DFT results

1. orthorhombic TiNb3Re2B4 [No. 38], (102) surface plane: LDA specific surface energy 3.7 J/m^2
2. tetragonal BaTi4O6 [No. 123]: PET-OMat corrected by r2SCAN+U, by classical dynamics activation energy of oxygen self-diffusion with 2% vacancies on the oxygen sublattice from molecular dynamics with a DFT-corrected interatomic potential 0.98 eV, base-10 logarithm of the oxygen tracer diffusivity D* (or its upper bound) at 1200 K and 2% vacancies on the O sublattice, by MD using a DFT-corrected machine-learning potential -7.65 cm²/s, log O-ion conductivity (or upper bound) at 1200 K with 2% O vacancies -1.94 log₁₀ of S/cm
3. CaSi4O9 [C2], (110) surface: r2SCAN (remark: may be polar) specific surface energy 1.5 J/m^2
4. orthorhombic LiAlSiO4 [No. 62], (010) surface plane: r2SCAN specific surface energy 1.0 J/m^2
5. trigonal CsScHf3Se8 [No. 164]: r2SCAN+rVV10 calculated minimum direct band gap 1.09 eV
6. tetragonal Ba2Sr3O(O2)4 [No. 139]: r2SCAN density 5.14 g/cm^3, formation energy with respect to competing phases 51 meV per atom, cohesive energy E_c 4.67 eV atom⁻¹
7. triclinic CsSbSe2 [No. 2]: r2SCAN+rVV10 formation energy from the elements -0.8 eV atom⁻¹
8. monoclinic Mg3TeO6 [No. 15]: r2SCAN density 4.28 g/cm^3, formation energy with respect to competing phases 44 meV per atom, cohesive energy E_c 4.74 eV atom⁻¹; vs expt.: Mg3TeO6 (R-3): density 4.45 g/cm³ (single crystal, X-ray density, X-ray diffraction)
9. monoclinic AgAu2In3O6 [No. 12]: r2SCAN+rVV10 net magnetization 0.0 μ_B/atom
10. cubic CaNi4Sn [No. 216]: r2SCAN formation energy from the elements -0.2 eV atom⁻¹
11. rhombohedral Ba3WO6 [No. 148]: a learned potential, harmonic, on a structure that the potential relaxed and DFT didn't wavenumber of the lowest-lying q = 0 optical phonon computed with an ML potential (negative for an unstable mode) 72 cm^-1, highest Γ-point phonon frequency without LO-TO splitting (machine-learning potential) 802 cm^-1, MLIP-predicted frequency of the softest cell-doubling mode (negative for an unstable mode) -28 cm^-1, largest imaginary phonon frequency from a machine-learning potential (given as negative, 0 if none) -28 cm^-1, highest phonon wavenumber calculated with a machine-learning force field 802 cm^-1
12. rhombohedral K6PdI4 [No. 167], (11-20) surface plane: r2SCAN+rVV10 ionisation energy 2.6 eV
13. rhombohedral Bi2(SO4)3 [No. 148]: HSE06 calculated bandgap 6.0 eV
14. tetragonal Ba8Hf6O19 [No. 123]: r2SCAN crystal elongation from the Wulff construction 1, Wulff shape flatness 2.04, Wulff area ratio A_{hkl}/A_total for the dominant form 51 %, weighted surface energy of the Wulff shape 0.84 J/m^2
15. rhombohedral HgBe3I6 [No. 148]: r2SCAN+rVV10 volume per atom 32 Å³ per atom
16. tetragonal CaScMg7Sn [No. 123]: r2SCAN elastic shear modulus 19 GPa, Young's modulus 47 GPa
17. orthorhombic Si4SeS7 [No. 66]: r2SCAN+rVV10 density 2.33 g/cm^3, formation energy with respect to competing phases 12 meV per atom, cohesive energy E_c 4.32 eV atom⁻¹
18. WFe4Pb2 [Ibam]: r2SCAN formation energy from the elements 0.5 eV atom⁻¹
19. Ba4AgTa3O12 [R-3]: r2SCAN volume per atom 15 Å³ per atom
20. triclinic Mo5ReAsTe7 [No. 1], (010) surface plane, sites: 1: RPA, on RPBE's structures adsorption energy ΔE_ads of H at the random-phase approximation (RPA) level -0.32 eV, adsorption energy ΔE_ads of Cl at the random-phase approximation (RPA) level -0.89 eV, adsorption energy difference (H minus Cl) in the random phase approximation 0.57 eV
21. trigonal Hf2Ru5OsAl4 [No. 164], (11-20) surface plane: r2SCAN (remark: on (11−20), with the saddle 0.43 eV below the gas) ΔE‡_diss from N2(g) (r²SCAN) 0.00 eV
22. kotoite-type Cd3(BO3)2: HSE06 formation energy from the elements -1.8 eV atom⁻¹
23. monoclinic W3TeS5 [No. 8], elements: metals: r2SCAN+rVV10 minimum site-exchange energy of two unlike atoms 9.34 eV
24. ferroelectric LiTaO3 [No. 161]: r2SCAN density 7.45 g/cm^3, formation energy with respect to competing phases -38 meV per atom, cohesive energy E_c 6.56 eV atom⁻¹; vs expt.: density 7.428 g/cm³ (stoichiometric composition)